{"compound": "Na2BaGeTe4", "space_group": "I-42m", "method": "HSE06", "calculated E_g (direct) [eV]": 1.27, "calculated E_g (with SOC) [eV]": 1.21}